Calculated properties

HSE06 on r²SCAN geometries predicts that an O atom (neighbours Zn at 1.93 Å (which has 4 O), In at 2.01 Å (3 O), In at 2.12 Å (5 O); 2.68 Å from the defect) at an O vacancy (charge +1; the missing O was bonded to 3 In and 1 Zn; nearest metals In at 1.6 Å, In at 2.0 Å, In at 2.8 Å, Zn at 2.8 Å and Zn at 3.3 Å) in low-density a-InGaZnO$_4$ model with ρ = 5.24 g·cm⁻³ (remark: a learned potential made the glass; this form is never the stable one in HSE06) has a net s spin on the atom (in its PAW sphere) of 0.005 electrons and a net p spin on the atom (in its PAW sphere) of 0.089 electrons.

r²SCAN with spin–orbit coupling + Boltzmann transport with a constant mean free path predicts that La$_5$B$_2$N$_6$ (space group C2/m) (crystal structure from r²SCAN, cell edges b, c, a in order of increasing length) (remark: the same calculation in r2SCAN missed its lab check; so anisotropic that a polycrystal's value can lie far from the mean) has an apparent carrier density from the size of the mean Hall coefficient at 295 K of 0.272 ×10²² cm⁻³ and a Hall mobility at 295 K per nm of mean free path of 3.48 cm²/(V s).

RPBE ΔSCF on r²SCAN+rVV10 geometries predicts that a C atom (bonded to 2 H, O and C; one of 4 alike) of intact adsorbed Si(OEt)4 on Ru(0001) surface with a 1/4 ML p(2×2) oxygen adlayer in hcp hollow sites (at a coverage of 0.99/nm²) (remark: not checked against measurements; the hole is probably overscreened in this small cell) has a core-level C 1s binding-energy shift (relative to C bonded to 2 H, O and C in gaseous Si(OEt)4, after adding the adsorbate-free surface's work function) of -0.55 eV.

DLPNO-CCSD(T)/CBS//B3LYP-D4 plus ωB97M-V/SMD solvation gives OH⁻-induced splitting of Ga(OH)$_2$(H$_2$O)-AsH$_2$ (GaAs model cluster) at its Ga–As bond under aqueous conditions (no further explicit waters, etchant at 1 mol/L, hydrolysis) (remark: this method missed its lab check; the metal has fewer neighbors than in many solids, so may react far more easily than its film; the metal may hold too few waters; with so few waters the separated reactants lie too high, so the etchant seems too reactive; ωB97M-V's barriers on metals are below measured ones) a Gibbs energy barrier at 25 °C (largest rise from the reactants or any minimum reached first) of 92.9 kJ/mol and a log10 of the Eyring rate per bond in s⁻¹ (25 °C, 1 mol/L of etchant) of -3.5.

optB88-vdW//rev-vdW-DF2 gives the NO adsorbate layer on the Si termination of C49-TiSi$_2$(021) (axis convention a < c < b) (in-plane cell area 1.36 nm²) (remark: not checked against measurements; the surface itself rearranges; at best metastable in rev-vdW-DF2) a mean adsorption energy per adsorbate (negative if bound) (0.7 per nm²) of -2.81 eV, a mean adsorption energy per adsorbate (negative if bound) (7.4 per nm²) of -2.41 eV and a mean adsorption energy per adsorbate (negative if bound) (8.8 per nm²) of -2.32 eV.

r²SCAN+rVV10//rev-vdW-DF2 gives CH$_3$Cl adsorbed on the Mo/N-terminated (001) surface of β-Mo$_2$N (remark: the same calculation in rev-vdW-DF2 missed its lab check on binding energies) a harmonic free energy of adsorption at 10 Pa (200 °C) of 0.25 eV, a harmonic free energy of adsorption at 10 Pa (300 °C) of 0.46 eV and a harmonic free energy of adsorption at 10 Pa (400 °C) of 0.68 eV.

r²SCAN+rVV10 with HSE06 band edges predicts that As at the Se position in rhombohedral InSe (at the 3a Wyckoff position with 3 In nearest neighbours, average distance 2.65 Å) (remark: may be too deep; only probably shallow; this method missed its lab check) has a transition level above valence band (0/-1) of 0.04 eV and a transition level below conduction band (0/-1) of 1.11 eV.

a collision-limit estimate on r²SCAN-D4//PBE0-D3(BJ) with Lindemann falloff gives the gas-phase reaction ZnI2 → ZnI + I (remark: not checked against measurements) a log10 of an upper bound on the rate constant in s⁻¹ (300 °C, in 100 Pa of N2) of -16.4.

r²SCAN+rVV10 predicts that trimethoxy(propyl)silane adsorbed on β-Si$_3$N$_4$(0001) with 6.0 OH/nm² and 6.0 NH/nm² (A = 1.50 nm² per cell) (remark: the slab has a lower form) has a shortest distance from the molecule's O to the surface's H of 1.72 Å and a net Bader charge of the adsorbed molecule of 0.06 e.

rev-vdW-DF2 gives CHC adlayer on the Al/Sc-terminated Al$_3$Sc(111) surface (in-plane cell area 1.16 nm²) (remark: the surface itself rearranges; may be far too high, as forms that rebuild the surface were set aside) a work function (10.3 per nm²) of 3.58 eV.

DFT-HSE06 gives the N–P complex (N$_{\mathrm{C}}$–P$_{\mathrm{C}}$) in 4H-SiC (4H polytype, charge +1, spin 1/2, on the hexagonal site of C and the hexagonal site of C, about C1 symmetry, nucleus: Si with 4 C at 1.87 to 1.89 Å, 2.76 Å from the atom with the most spin) (remark: sensitive to the k-mesh; the isotropic part lacks core polarization) a principal ²⁹Si hyperfine value (smallest in size) of -27.1 MHz, a principal ²⁹Si hyperfine value (middle in size) of -27.3 MHz and a principal ²⁹Si hyperfine value (largest in size) of -30.5 MHz.

RPBE//r²SCAN+rVV10 gives the reaction SiMe2(nOct)(NMe2) → C12H28NSi* + H* (by C-H scission; SiMe2(nOct)(NMe2) = (dimethylamino)dimethyl(octyl)silane) on W (110), bare (A = 1.48 nm² per cell) (remark: r2SCAN+rVV10 missed its lab check on barriers; crowded by its periodic images) an activation barrier (from the adsorbed state) of 0.53 eV and a transition-state energy (relative to the separated reactants) of 1.47 eV.

HSE06-D3//r²SCAN+rVV10 predicts that SF$_6$ on defective single-layer MoS$_2$ (unsupported), with 1 in 16 S sites of the top S layer vacant (intact molecule, surface coverage 0.72 nm^-2) (remark: not checked against measurements) has an adsorption energy (negative if bound) of -0.34 eV.

ωB97X-D3(BJ) predicts that gaseous RhOCl2⁻ (triplet, anion of: dichlorooxorhodium) has a Rh-O distance of 1.679 Å, a Rh-Cl distance (center to ligand) of 2.327 Å, a Cl-Rh-Cl angle of 145 degrees and a Cl-Rh-O angle of 107 degrees.

DFT (LDA) gives AbA/BaB/AcA/BaB/AbA-stacked 5-layer WSe$_2$ (stacking sequence read from the bottom up, capital letters denote anions) (remark: not checked against measurements) a mean electrostatic potential at layer 2's atoms minus layer 1's (from the bottom) of 12.1 mV, a mean electrostatic potential at layer 3's atoms minus layer 2's (from the bottom) of -61.7 mV, a mean electrostatic potential at layer 4's atoms minus layer 3's (from the bottom) of 61.7 mV and a mean electrostatic potential at layer 5's atoms minus layer 4's (from the bottom) of -12.1 mV.

transition-state theory on r²SCAN+rVV10 predicts that the reaction [C2H5O]* + Hf(OtBu)4 → OtBu* + [C2H5O]Hf(OtBu)3 (Hf(OtBu)4 = tetrakis(tert-butoxo)hafnium) at a full inhibitor layer of ethanol (bound by EtOH → C2H5O* + ½ H2; 4.7 per nm²) on Cu (111), bare (A = 1.48 nm², P = 10 Pa) (remark: not checked against measurements; a surface atom is drawn up, over an unknown barrier; no saddle was found; the products lie above the transition state; with estimated vibrations) has a log10 of the net rate per site in s⁻¹, ignoring competing reactions (150 °C) of -16.7, a log10 of the net rate per site in s⁻¹, ignoring competing reactions (250 °C) of -13.2 and a log10 of the net rate per site in s⁻¹, ignoring competing reactions (350 °C) of -10.9.

r²SCAN+rVV10 gives a free-standing (010) slab of nonpolar orthorhombic (Pbcn) HfO$_2$ with 2 cation layers (indexing cell: 4.9 × 5.7 × 5.2 Å, adsorbates: none) (remark: not checked against measurements; the k-mesh can miss a band edge) an ionisation energy (mean of both faces) of 7.51 eV, an electron affinity (mean of both faces) of 2.99 eV and a calculated band gap (counting any surface states) of 4.52 eV.

DFT-r2SCAN gives S on the Ni site at the Σ11 (113)[1$\bar{1}$0] symmetric tilt grain boundary in fluorite NiSi$_2$ (substitutional at a Ni site 0.7 Å from the GB plane, one solute per 0.72 nm²) (remark: not checked against measurements; the solute relaxes over 1 Å off that site) a segregation energy from a substitutional site in bulk NiSi2 (negative if bound) of -1.98 eV.

DD-PBE0 on HSE06 geometries predicts that Zn at the Al position in α-Al$_2$O$_3$ (space group R$\bar{3}$c) (charge 0, spin 1/2, about C1 symmetry, nucleus: O with 3 Al at 1.85 to 1.94 Å and 1 Zn at 2.11 Å, 2.6 Å from the atom with the most spin) has an isotropic ¹⁷O hyperfine coupling a of -13.3 MHz, an axial ¹⁷O hyperfine coupling b (A∥ = a + 2b) of -15.4 MHz, a quadrupole coupling eQVzz/h of ¹⁷O of 2.89 MHz and a net spin on the atom (in its Voronoi cell) of 0.087 electrons.

ωB97M(2) with measured sublimation enthalpies and rev-vdW-DF2's formation energy of the solid predicts that the reaction Ru(C6H6)(chd)(g) + 16 Al(CH3)2Cl(g) → RuAl2(s) + 6 AlH(CH3)2(g) + 8 Al(CH3)Cl2(g) + 2 C6H6(g) + C2H2(g) + 10 CH3(g) (chd: 1,3-cyclohexadiene) (remark: the same calculation in ωB97M-V missed its lab check) has a reaction enthalpy at 298 K of 21.94 eV.

DFT-r2SCAN gives O_i defect in a TaN(001)/a-HfO$_2$/TaN(001) capacitor stack with an added O areal density of 4.8 nm⁻² (9.7 Å from the outermost electrode plane at interface 1, in a-HfO$_2$, 8.0×10¹³ cm⁻²) (remark: one site in one model; includes a wider rearrangement of the stack; a lone defect's would differ; only one void was searched; not checked against measurements) a formation energy at the electrode's Fermi level (against O2 molecules) of -3.84 eV.

DFT (LDA) predicts that w-Ga$_{0.75}$Sc$_{0.25}$N:Al with Al at 33.3% of cation sites (unstressed, one Ga$_{20}$Al$_{16}$Sc$_{12}$N$_{48}$ SQS, +P to −P along the lowest unconstrained path located, 48 f.u. switched) (remark: not checked against measurements) has a switching barrier of 84.3 meV per formula unit.

rev-vdW-DF2 predicts that atomic H adsorbed on Al-terminated θ-CuAl2(001) precovered with 10.9 O per nm² (1.46 nm² cell) (remark: the surface itself rearranges; the layer has a lower arrangement that the search missed; may include a further rebuilding of the surface) has a net Bader charge on the adsorbate of -0.52 e, a work function change on adsorption of -0.10 eV and a highest harmonic wavenumber of the adsorbate of 1660 cm-1.

rev-vdW-DF2 predicts that atomic F adsorbed on θ-TaN(0001), with a full layer of NH in the places of the next N (surface coverage 1.12 /nm²) (remark: not checked against measurements; an idealized termination; at best metastable, as a reacted form is lower in r2SCAN+rVV10; a bond of the surface opens) has an adsorption energy (negative if bound) of -3.62 eV and an adsorption energy (against half a free F2 molecule) of -2.44 eV.